NaCo5O3F5 (Cm), neutral H interstitial, 28-atom simulation cell
functional: DFT (PBE)
remark: not the ground state
maximum change in position of a host atom: 0.265 Å

Hg5In2Te8 (I-4m2), neutral native Hg interstitial, 30-atom simulation cell
functional: DFT (PBEsol)
maximum change in position of a host atom: 0.409 Å

Cu, neutral native Cu interstitial, 27-atom simulation cell
functional: DFT (PBE)
maximum change in position of a host atom: 0.344 Å

NaYS2 (R-3m), neutral Cu interstitial, 28-atom simulation cell
functional: r2SCAN meta-GGA
maximum change in position of a host atom: 0.336 Å

W3MoB8 (P3m1), neutral N interstitial, 48-atom simulation cell
functional: DFT (PBE)
maximum change in position of a host atom: 0.353 Å

LuNi2B2C (I4/mmm), neutral native C interstitial, 30-atom simulation cell
functional: DFT-LDA
maximum change in position of a host atom: 0.114 Å

GaAl3N4 (P3m1), neutral native N interstitial, 32-atom supercell at +3% (0001) epitaxial strain
functional: DFT (PBEsol)
maximum change in position of a host atom: 0.765 Å

stishovite (SiO2) (P4_2/mnm), neutral F interstitial, 24-atom simulation cell
functional: DFT (PBEsol)
maximum change in position of a host atom: 0.724 Å

CdCl2-type MgCl2, neutral Li interstitial, 36-atom simulation cell
functional: PBE+D3(BJ)
maximum change in position of a host atom: 0.095 Å

Ge3C2S2 (P3), neutral vacancy on the Ge sublattice (3-fold site), 28-atom simulation cell
functional: DFT (PBEsol)
remark: doubtful: the cells may differ in a second way, such as a distortion that only some of them made, so their differences needn't come from the stated change
maximum change in position of a host atom: 1.353 Å

YPb2TaO6 (Amm2), neutral native Pb interstitial, 30-atom simulation cell
functional: DFT (PBE)
maximum change in position of a host atom: 0.937 Å

Zn2InGa3O8 (R-3m), neutral Li interstitial, 28-atom simulation cell
functional: DFT (PBE)
maximum change in position of a host atom: 0.310 Å

Ru2ZnGe (P4/mmm), neutral O interstitial, 32-atom simulation cell
functional: DFT (PBEsol)
maximum change in position of a host atom: 0.458 Å

MgZn3O4 (P3m1), neutral H interstitial, 32-atom simulation cell
functional: DFT (PBEsol)
maximum change in position of a host atom: 0.785 Å

In5AlP4As2 (P3m1), neutral native In interstitial, 36-atom simulation cell
functional: r2SCAN meta-GGA
maximum change in position of a host atom: 0.315 Å

AgInSeTe (I2_12_12_1), neutral native In interstitial, 32-atom simulation cell
functional: DFT (PBE)
maximum change in position of a host atom: 1.466 Å